In4TeSeS2 (space group P3m1), neutral Se vacancy, 32-atom cell, from the pure elements by DFT (LDA) (remark: doubtful: it includes the strain energy of another functional's geometry) -> formation energy 2.52 eV
ordered Hf0.75Ti0.25N (space group Pm-3m), neutral missing N atom (VN) (next to 4 Hf and 2 Ti), 32-atom supercell, elemental reference states by DFT-PBE -> formation energy 3.02 eV
Hf1 N5 Ti2 Zr2 (space group C2/m), neutral missing Ti atom (VTi), 30-atom supercell, elemental reference states by PET-OMat-S (machine-learned potential) -> formation energy 2.59 eV
Bi4 Pb1 Te7 (space group P-3m1), neutral interstitial Pb (Pb_i), 36-atom supercell, elemental reference states by r2SCAN+D3(BJ) -> formation energy 1.50 eV
Al2 Ga2 Ge1 O8 (space group C2/m), neutral missing O atom (VO) (next to 2 Al and 1 Ge), 39-atom supercell, elemental reference states by WC (remark: doubtful: it includes the strain energy of another functional's geometry) -> formation energy 5.11 eV
MgCdSnSiO6 (space group R3), neutral Cd-on-Sn antisite, 70-atom cell, from the pure elements by MACE-MPA-0 (machine-learned potential) -> formation energy 3.55 eV
Cu1 Mg1 Sn1 (space group F-43m), neutral missing Sn atom (VSn), 24-atom supercell, elemental reference states by DFT-PBEsol -> formation energy 2.38 eV
MnP-type PtSi, neutral interstitial Si (Si_i), silicon-rich, 32 atoms/cell by DFT-r2SCAN -> formation energy 5.20 eV
V1 Zr1 (space group Pm-3m), neutral Zr-on-vanadium antisite (Zr_V), zirconium-rich, 32 atoms/cell by PET-OMat-S (machine-learned potential) -> formation energy 0.38 eV
calcite-type GaBO3, neutral H interstitial (H_i), 40-atom supercell, elemental reference states by DFT-PBEsol -> formation energy 2.91 eV
Ge2 Si4 Ta3 (space group C2), neutral Ge-on-Si antisite (GeSi) (next to 2 Ge, 7 Si and 5 Ta), 27-atom supercell, elemental reference states by DFT-PBE -> formation energy 0.41 eV
ordered Ga0.5Al0.5As (space group C222), neutral missing As atom (VAs) (site 2 of 2), 24-atom supercell, elemental reference states by PET-MAD-S 1.6 (machine-learned potential) -> formation energy 3.95 eV